* gas-phase ligand-exchange reaction SiCl(CH3)3 + Si2H6 → SiH(CH3)3 + SiH3SiH2Cl: ωB97X-D3(BJ) internuclear separation of the reacting Si–Cl bond in the first reactant 2.08 Å, MBO of the reacting Si–Cl bond in reactant 1 1.09, Hirshfeld atomic charge on silicon in reactant 1 0.39 e, Si–H bond length (reacting bond, second reactant) 1.49 Å, Mayer bond order of the reacting Si-H bond in the second reactant 0.95, second reactant's Hirshfeld charge on the reaction-site silicon atom 0.2 e
* pre-reaction complex of the gas-phase oxidative addition Ni(PF3)3 + SiH2Cl2 → Ni(SiH2Cl)Cl(PF3)3, total electron spin 0: ωB97X-D3(BJ) r_Si–Cl (bond cleaved in the reaction) 2.05 Å, bond order (Mayer) of the Si–Cl bond broken on going from reactants to products 1.17, Ni-Si bond distance (bond that forms during the reaction) 2.30 Å, Mayer bond index of the Ni-Si bond that the reaction creates 0.60, Ni-Cl bond distance (bond that forms during the reaction) 3.64 Å, Mayer bond index of the Ni-Cl bond that the reaction creates 0.00
* gas-phase ligand-exchange reaction SiHCl3 + Al(C2H5)3 → SiHCl2CH2CH3 + Al(C2H5)2Cl: ωB97X-D3(BJ) internuclear separation of the reacting Si–Cl bond in the first reactant 2.03 Å, MBO of the reacting Si–Cl bond in reactant 1 1.22, Hirshfeld atomic charge on silicon in reactant 1 0.35 e, Al–C bond length (reacting bond, second reactant) 1.96 Å, Mayer bond order of the reacting Al-C bond in the second reactant 1.03, q_Hirshfeld(Al) in reactant 2 0.57 e